Task: estimate the r2SCAN+rVV10 result for Te2BrCl (C2/m, no. 12).
Answer: density ρ 4.87 g/cc, energy above the convex hull of competing phases 22 meV per atom and E_coh 2.32 eV per atom

Task: estimate the r2SCAN result for kyawthuite (BiSbO4).
Answer: bulk modulus K 99 GPa